Simulation summary

## V₂O₂ClF (I4/m)
r2SCAN+U results
mass per unit volume: 3.68 g/cm^3

## Ni₄La₃P₄ (Immm)
r²SCAN results
calculated VBM–CBM gap: 0.00 eV

## W₂TaSi₆ (I4/mmm), (110) surface
r²SCAN results
work function φ: 4.20 eV

## ordered Rb₂Te₁.₅S₁.₅ (P1)
r2SCAN+rVV10 results
average volume per atom: 34.0 Å³/atom

## ordered Hf₀.₅Zr₀.₅Au₂ (P4/mmm)
r²SCAN results
calculated VBM–CBM gap: 0.00 eV

## VCr2Ge (Fm-3m)
r²SCAN results
magnetic moment: 0.75 μB/atom

## WS2 (P63/mmc)
HSE06+D3 results
remark: with a line 89% as strong at 376 cm⁻¹
frequency of the highest-intensity Raman-active mode at the HSE06 level: 449 cm^-1

## PtFeKO₄ (P2/m)
r2SCAN+U results
maximum local magnetic moment: 4.03 μ_B
μ0M: 0.00 T
E(lowest non-FM order) − E(FM): -2 meV per magnetic atom

## CuCsPTe₂Se (P2₁/c)
r²SCAN results
average volume per atom: 32.5 Å³/atom

## ZnGeAs2 (Pmc21)
HSE results
calculated VBM–CBM gap: 0.44 eV
experiment: ZnGeAs2 (I-42d): band gap = 1.15 eV

## ScPd2Au (P4/mmm), spin-orbit: if heavy
the Boltzmann equation for a metal (r2SCAN, scaled by Ziman's formula, with PBEsol's spin-orbit correction) results
ρph(77 K) from Ziman's formula (r2SCAN, with any SOC correction): 2.76 μΩ cm

## InAsSe3 (Cm)
r2SCAN+rVV10 results
mass per unit volume: 5.66 g/cm^3
cohesive energy: 3.15 eV/atom

## HgAl3BiSb2Te (Pmm2)
r2SCANh results
calculated VBM–CBM gap: 0.27 eV

## Ti₂SiO₅ (I4₁/amd)
r²SCAN results
first-step mass uptake from ice: 3.5 %

## Be2SnGeP4 (I-42m)
r²SCAN results
a-axis lattice thermal conductivity at 300 K (r2SCAN, phonon BTE): 48.21 W m-1 K-1
b-axis lattice thermal conductivity at 300 K from the Boltzmann transport equation with r2SCAN: 48.21 W m-1 K-1
c-axis κ_lat at 300 K from first-principles Boltzmann transport (r²SCAN): 29.62 W m-1 K-1
phonon mean-free-path at a normalised accumulated thermal conductivity of 0.5 at 300 K (Peierls–Boltzmann equation, r²SCAN): 267.3 nm
direction-averaged phonon thermal conductivity of the isotopically pure crystal at 300 K from the Boltzmann transport equation with r2SCAN: 49.30 W m-1 K-1
τ_4ph⁻¹/τ_tot⁻¹ for heat-carrying modes (r2SCAN-BTE, T = 300 K): 4.7 %

## cubic strontium fluoride (Fm3̄m)
r2SCAN+rVV10 results
mass per unit volume: 4.36 g/cm^3
energy above the convex hull of competing phases: -860 meV per atom
cohesive energy: 5.52 eV/atom
experiment: density = 4.277 g/cm³ (fluorite, 298 K, X-ray), cohesive energy = 5.28 eV per atom (heats of formation)